DFT results

formula  symmetry  system  method  share of the heat-carrying phonons' scattering that is by four-phonon collisions at 300 K by the Boltzmann equation in r2SCAN [%]  free path beyond which half of the heat is carried at 300 K by the Boltzmann equation in r2SCAN [nm]
GaCoNb4  P4/mcc, tetragonal  temperature: 300  r²SCAN  5.8  52.1